Simulation summary

* AgCuIn4 [I422]: GGA-PBE near-Fermi-level density of states (DOS, window half-width ≈ 0.4 eV) 0.373 states/eV per atom
* Mg3NiF8 [P2/m]: GGA-PBEsol length of lattice vector a 4.626 Å, lattice parameter b 3.060 Å, cell parameter along the c axis 9.252 Å, lattice angle β of the conventional cell 90.22 °
* MgSiO3 [C2/m]: SevenNet-l3i5 (machine-learned potential) VRH shear modulus G 52.20 GPa, Young's modulus (Voigt–Reuss–Hill average) 140.3 GPa [measured: MgSiO3 (perovskite, Pnma): shear modulus 184.2 GPa (298 K, Voigt-Reuss-Hill average); MgSiO3 (phase not stated): Young's modulus 90 GPa (ceramic)]
* Heusler Co2MnSi [Fm-3m]: GGA-PBE magnetic moment 1.25 μ_B/atom [measured: saturation moment per atom 1.27 μB (full-Heusler, bulk)]